amorphous indium gallium zinc oxide with an atomic ratio of In:Ga:Zn = 3:2:1, In atom (bonded to 6 O; 3.73 Å from the defect) at an O vacancy (charge +2; the missing O was bonded to 1 In, 1 Ga and 1 Zn; nearest metals In at 2.2 Å, Ga at 2.5 Å, Zn at 2.7 Å, Zn at 2.7 Å and In at 3.5 Å)
functional: r2SCAN meta-GGA
remark: such values missed their lab check, which had only other elements; a learned potential made the glass; the sign means little, as η is near 1
C_Q(¹¹⁵In): 58 MHz
η (EFG): 0.94

amorphous indium gallium oxide with an atomic In:Ga ratio of 1:1, In atom (bonded to 6 O; 3.56 Å from the defect) at an O vacancy holding one H (charge -1; as H on metal; the missing O was bonded to 1 In and 3 Ga; nearest metals In at 1.5 Å, Ga at 1.7 Å, Ga at 2.1 Å, Ga at 2.7 Å and Ga at 3.0 Å)
functional: HSE06 on r2SCAN geometries
remark: such values missed their lab check, which had only other elements; a learned potential made the glass; metals trap two of the electrons, and in HSE06 such forms are almost never as stable as charge +1; includes a lasting rearrangement of the glass
C_Q(¹¹⁵In): 181 MHz

amorphous indium zinc oxide with an atomic In:Zn ratio of 1:1, In atom (bonded to 6 O at 2.13 to 2.27 Å), pristine structure from quench run 6
functional: LAK on r2SCAN geometries
remark: such values missed their lab check, which had only other elements; a learned potential made the glass
C_Q(¹¹⁵In): -80 MHz

amorphous In-Zn oxide (In:Zn = 2:1), In atom (bonded to 6 O; 3.70 Å from the defect) at an O vacancy (charge +2; the missing O was bonded to 3 In; nearest metals In at 2.3 Å, In at 2.3 Å, In at 2.4 Å, Zn at 3.1 Å and In at 3.6 Å)
functional: r2SCAN meta-GGA
remark: such values missed their lab check, which had only other elements; a learned potential made the glass
C_Q(¹¹⁵In): 112 MHz
η (EFG): 0.74